Simulation summary

sodium manganese scandium telluride Na2MnScTe4 [P2/m]; r2SCAN+rVV10; centre of gravity of the occupied Te 5p states with respect to the Fermi energy: -2.32 eV
Cu2CmO4 [I4_1/a]; r2SCAN shifted to the HSE06 gap; calculated absorption threshold measured from the band-gap energy: 0.02 eV; E_onset (direct absorption, α = 10/μm): 1.88 eV; optical absorption coefficient for vertical transitions at a wavelength of 589 nm: 34 per μm; ideal solar cell efficiency for a 0.5 μm thick absorber with direct absorption only: 26.6 %
Ba-In-Bi compound Ba2InBi3 [Pnma]; r2SCAN+rVV10; average volume per atom: 36.9 Å3/atom
potassium thallium neptunium bromide KTl2NpBr6 [P2_1/c]; r2SCAN+rVV10; Np atomic magnetic moment μ(Np): 3.76 μ_B